- Al3Rb3Si20 (space group Pm-3n, no. 223): LAK atomic volume 22.2 Å³/atom
- TiLuO3 (space group Cc, no. 9): r²SCAN+U E_form -3.52 eV per atom
- Na2Ca6Mg3MnIr4O24 (space group P-1): r2SCAN meta-GGA modulus of rigidity 81 GPa, Young's modulus (Y) 205 GPa
- V2SiO6 (space group P42/mnm): HSE06 hybrid DFT largest atomic magnetic moment 0.79 μB, magnetic polarization J 0.00 T, energy by which FM order is favored over the best competing order -31 meV per magnetic atom
- RhSCl (space group R-3m): r2SCAN meta-GGA atomic volume 19.7 Å³/atom
- Al3CO2 (space group R-3m, no. 166): r²SCAN+rVV10 (remark: the magnetic order is undecided) net spin moment 0.10 μB per atom
- Al7Fe2Si2 (space group P2_1/c, no. 14): r2SCAN meta-GGA modulus of rigidity 95 GPa, Young's modulus (Y) 227 GPa
- GaFeO3 (space group C2/m, no. 12): r²SCAN+U modulus of rigidity 68 GPa, Young's modulus (Y) 181 GPa